First-principles data

With r2SCAN, we obtain for B2 SrTe (under 3 GPa) a volume of 32 Å3/atom.
Calculations on La2Ag2Cu (C2/m, no. 12) with r2SCAN+SOC (remark: doubtful: it includes the strain energy of another functional's geometry) yield a ΔEf of -0.2 eV/atom.
With HSE06, we obtain for CaMgPb2P4 (Aem2, no. 39) a calculated electronic band gap of 0.5 eV.
With SevenNet-0 (machine-learned potential), we obtain for Cs4BeAs2 (R-3m, no. 166) a volume of 44 Å3/atom.